DFT results

- InGaAs2, recoiling Ga atom, CuAu-ordered zinc blende structure, bonded to 4 As, 144-atom cell at 0 K, kicked about 3° off [-1-1-1], 68° from pointing at a bonded neighbour, on a line that passes 2.2 Å from the In atom 3.5 Å ahead: r2SCAN molecular dynamics (remark: not checked against measurements; from the kinematics of one head-on collision with a free atom) threshold Xe ion energy for any lasting displacement damage 7.99 eV, knock-on threshold E_th (incident electron energy, any stable defect) 193 keV
- OH-terminated amorphous SiO2 (4.1 OH nm⁻²), reaction O-H* + O-Zr(NEt2)3* → (O)2Zr(NEt2)2* + HNEt2 (later ligand exchange; following O-H* + Zr(NEt2)4 → O-Zr(NEt2)3* + HNEt2; the grafted Zr is bonded to one O of the surface), cell area 1.45 nm²: r2SCAN+rVV10 (remark: not checked against measurements; may be largely strain; one patch of a glass that a learned potential made) ΔE_rxn (to separated products) -0.07 eV, reaction energy excluding product desorption -0.58 eV, volatile by-product desorption energy 0.51 eV